formula; symmetry; system; theory; remark; result
a-In–Ga–Zn–O with cation ratio In:Ga:Zn = 10:1:1; -; "O atom (bonded to 3 In; 3.95 Å from the defect) at interstitial H (charge +1; as a hydroxyl; nearest metals In at 2.6 Å, In at 2.7 Å, In at 2.8 Å, Ga at 3.0 Å and In at 3.2 Å)"; LAK on r2SCAN geometries; "such values missed their lab check; a learned potential made the glass"; ¹⁷O quadrupolar coupling constant C_Q 5.29 MHz
Pt5AgP; P4/mmm; r2SCAN structure; r2SCAN + SOC; the lattice has imaginary phonons at 295 K in one or more functionals; "product of bulk resistivity and electron mean free path for current along a, with constant mean free path 10.5 ×10⁻¹⁶ Ω m²; ρ₀λ product along c (constant mean free path approximation) 11.3 ×10⁻¹⁶ Ω m²; resistivity scaling figure of merit ρλ (constant-λ approximation, from orientation-averaged σ) 10.8 ×10⁻¹⁶ Ω m²"
cubic indium arsenide; No. 216; Li at the In position, charge -2, no free-carrier scattering, 1e20 defects/cm³; HSE06 (partly with r2SCAN force constants) + T-matrix and Boltzmann transport; "the same calculation in r2SCAN missed its lab check on dopants that give free carriers; the defect's scattering is probably a little low; the change in the bonds probably reaches beyond the atoms calculated"; "mean phonon scattering rate at 0.5 THz due solely to defect-induced IFC changes 0.15 ns⁻¹; mean phonon scattering rate at 1 THz due solely to defect-induced IFC changes 5.7 ns⁻¹; mean phonon scattering rate at 1.5 THz due solely to defect-induced IFC changes 56 ns⁻¹; mean phonon scattering rate at 2 THz due solely to defect-induced IFC changes 42 ns⁻¹"
reaction MoH2(EtCp)2(g) + 4 chd(g) → Mo(s) + 4 C6H6(g) + 7 C2H4(g); -; chd: 1,3-cyclohexadiene; rev-vdW-DF2; this method missed its lab check, putting depositions too far uphill; "ZPE-uncorrected reaction energy (electronic energies only) 1.76 eV; free energy of reaction, ΔG_r, at 200 °C and a partial pressure of 1 bar for each gas -3.15 eV; free energy of reaction, ΔG_r, at 300 °C and a partial pressure of 1 bar for each gas -4.10 eV; free energy of reaction, ΔG_r, at 400 °C and a partial pressure of 1 bar for each gas -5.04 eV"
gaseous InCl2(OCH2CF3); -; name: dichloro(2,2,2-trifluoroethoxo)indium; ωB97M-V//ωB97X-D3(BJ); -; "O 2p contribution to the orbital from which the electron is removed in vertical ionisation 76 %; H 1s contribution to the orbital from which the electron is removed in vertical ionisation 8 %; C 2p contribution to the orbital from which the electron is removed in vertical ionisation 5 %; Cl 3p contribution to the orbital from which the electron is removed in vertical ionisation 4 %; hole-orbital RMS radius (vertical ionisation) 1.4 angstrom"
antiparallel-stacked SnSe₂ bilayer (interlayer sliding, AbC AcB → AbC BaC); -; at +4% biaxial strain, sites lettered from the bottom, anions in capitals; rev-vdW-DF2; "not checked against measurements; sensitive to the choice of valence shells"; "shear-type domain boundary energy (Frenkel-Kontorova) 0.816 eV/nm; Frenkel-Kontorova tensile soliton energy 1.286 eV/nm; FK-model width of a tensile domain boundary 3.60 nm"
α-alumina; No. 167; Ni at the Al position, in its lowest form at each charge; HSE06 hybrid DFT; "the supercell may bias an open shell's anisotropy; not checked against measurements"; "(+1/0) charge transition level above the VBM at -1.5% hydrostatic volume change 1.528 eV; (+1/0) charge transition level above the VBM at +1.5% hydrostatic volume change 1.455 eV; ε(+1/0) − E_VBM at -2% biaxial (001) strain 1.514 eV; ε(+1/0) − E_VBM at +2% biaxial (001) strain 1.260 eV; defect level E(+1/0) − E_v in the most stable orientation, uniaxially stressed along [100] to -1% strain 1.467 eV; defect level E(+1/0) − E_v in the most stable orientation, uniaxially stressed along [100] to +1% strain 1.419 eV"
a-InGaZnO₄; -; "O atom (bonded to 2 Ga and 1 Zn; 3.80 Å from the defect) at interstitial H (charge +1; as a hydroxyl; nearest metals Zn at 2.2 Å, In at 2.5 Å, In at 2.6 Å, Ga at 2.6 Å and In at 2.7 Å)"; LAK on r2SCAN geometries; "such values missed their lab check; a learned potential made the glass"; ¹⁷O quadrupolar coupling constant C_Q 4.39 MHz
HF(a) → F(a) + H(a) dissociation step on the Si-terminated TaSi₂(10-12) facet; -; -; r2SCAN+rVV10//rev-vdW-DF2; the same calculation in rev-vdW-DF2 missed its lab check; "E_a from the adsorbed reactant 0.14 eV; apparent activation energy relative to the gas-phase reactant -0.09 eV"
scission of SiF₂N(CH₃)₂* into SiFN(CH₃)₂* and F* on the (011) face of PtSi terminated by Si (axes b < a < c); -; -; r2SCAN+rVV10//rev-vdW-DF2; not checked against measurements; reaction energy relative to isolated adsorbed species, without coadsorbate interactions -0.15 eV
wurtzite GaN with Y on 33.3% of the cation sites; -; (0001) film at +3% biaxial strain, one quasi-random Ga32Y16N48 cell; r2SCAN meta-GGA; not checked against measurements; electromechanical coupling factor kt² 13.8 %
gaseous Co(NO); -; name: nitrosylcobalt; binary-encounter-Bethe (BEB) theory on Hartree-Fock orbitals with an ωB97M-V threshold; "not checked against measurements; its ionization threshold is unsure; Hartree-Fock's electronic state may differ from DFT's; a ground state's spin is unsure; spin-contaminated; lacks the spin-orbit correction"; "total electron-impact ionization cross section at the peak 6.07 Å²; position of the maximum in the electron ionisation cross-section 88 eV"
wurtzite zinc oxide; -; Pt at the Zn position, charge +1, spin 1/2, about Cs symmetry, nucleus: Pt with 5 O at 2.03 to 2.21 Å, part of the defect and with the most spin; DD-PBE0 on HSE06 geometries; "transition-metal guests' couplings missed their lab check; the orbital term is left out, and may be large"; anisotropic ¹⁹⁵Pt hyperfine coupling constant b (A∥ = a + 2b) 235 MHz
perovskite SrTiO3; -; (111) film clamped to the lattice of SrMoO3, space group Cc; r2SCAN+rVV10; "not checked against measurements; functionals give different space groups"; "average Sr–ligand bond length 2.759 angstrom; shortest Sr–ligand distance 2.627 angstrom; Sr-site ECoN 11.5; largest deviation of Sr from its ideal lattice site 0.10 angstrom; average Ti–ligand bond length 1.952 angstrom; shortest Ti–ligand distance 1.884 angstrom"
SiBr₄/t-MoSi₂(112) (Si-terminated); -; -; optB88-vdW//rev-vdW-DF2; the same calculation in rev-vdW-DF2 missed its lab check on binding energies; "harmonic free energy of adsorption at 10 Pa and 200 °C 0.63 eV; harmonic free energy of adsorption at 10 Pa and 300 °C 0.88 eV; harmonic free energy of adsorption at 10 Pa and 400 °C 1.12 eV"
a-In–Ga–Zn–O with cation ratio In:Ga:Zn = 1:3:6; -; O atom (bonded to 1 Ga and 3 Zn at 1.85 to 2.11 Å), defect-free, quenched sample 3; HSE06 on r2SCAN geometries; "such values missed their lab check; a learned potential made the glass; the sign means little, as η is near 1"; ¹⁷O quadrupolar coupling constant C_Q -3.46 MHz
gaseous Ir(CO)(PH3); -; name: carbonyl(phosphine)iridium; ωB97X-D3(BJ); -; "q_Hirshfeld(Ir) -0.17 e; carbonyl ligand Hirshfeld charge q(CO) -0.05 e; Hirshfeld partial charge on the phosphine ligand 0.22 e; net Hirshfeld spin population at the Ir site 1.02; unpaired spin population on the carbon monoxide ligand from Hirshfeld analysis -0.02; Hirshfeld spin population on the PH₃ ligand 0.01"
a-Si₂N₂O with mixed termination (1.7 NH₂ + 3.4 OH + 3.4 NH per nm²); -; reaction O-H* + MoOCl4 → O-MoCl4(OH)*, 1.18 nm² cell, gas at 10 Pa; transition-state theory on optB88-vdW//r2SCAN+rVV10; "r2SCAN+rVV10 missed its lab check on sticking probabilities; a higher saddle may lie on the way; its edge-sharing tetrahedra may be unusually reactive; one patch of a glass that a learned potential made; the slab has a lower form; with estimated vibrations"; log10 of the first-order rate constant for reaction of the adsorbed species, in s⁻¹, at 250 °C 5.7
ion-pair dissociation of gaseous TiI into Ti⁺ and I⁻ by electron impact; -; -; CCSD(T)//ωB97X-D3(BJ); not checked against measurements; thermodynamic threshold (T = 0 K) 6.90 eV
polar orthorhombic (Pca21) ZrO₂ with Ca on 3.12% of the cation sites and compensating vacancies on 1.56% of the O sites; -; (111) film at -1% biaxial strain, one quasi-random Zr31CaO63 cell, uniform polarization reversal with the polar and spacer layers swapping roles; DFT (PBEsol); "the same calculation in r2SCAN+rVV10 missed its lab check; real films switch at far lower fields"; "theoretical intrinsic coercivity from the steepest slope of the polarization-reversal path, forward 8.0 MV/cm; ideal coercive field from the steepest point of the switching energy profile, backward 6.3 MV/cm"
gas-phase dissociative ionization e⁻ + Hf(iPr)Cl3 → HfCl3 + iPr⁺ + 2 e⁻; -; -; PBE0-D3(BJ)//ωB97X-D3(BJ); not checked against measurements; thermodynamic threshold (T = 0 K) 10.30 eV
dinickel silicide (Ni₂Si); No. 62; antisite Si on the Ni sublattice, the 4c Ni site whose nearest neighbor is Si at 2.32 Å; RPBE + defect scattering theory; not checked against measurements; direction-averaged residual resistivity per atomic percent in the dilute limit 22.4 μΩ cm per at.%
bare cubic TaN(100), distorted; -; C atom (bonded to 3 H and Si) of intact adsorbed SiMe2(NMe2)2, coverage 0.65 per nm²; r2SCAN+rVV10; "the thin slab distorts; the surface is metastable, as it has a lower form; partly dissociated, with a bond stretched by over 18%"; "C-H bond distance 1.09 angstrom; C-Si bond distance 1.89 angstrom; height relative to the topmost heavy atom of the surface before adsorption 3.8 angstrom"
cubic GaN (100) slab model (rock salt, Fm-3m, 8 cation layers, no substrate); -; bare; r2SCAN+rVV10; not checked against measurements; "average nearest-neighbour bond length in cation plane 1 counted inwards from the surface (mean of upper and lower faces) 2.100 angstrom; average nearest-neighbour bond length in cation plane 2 counted inwards from the surface (mean of upper and lower faces) 2.110 angstrom; average nearest-neighbour bond length in cation plane 3 counted inwards from the surface (mean of upper and lower faces) 2.107 angstrom; average nearest-neighbour bond length in cation plane 4 counted inwards from the surface (mean of upper and lower faces) 2.108 angstrom"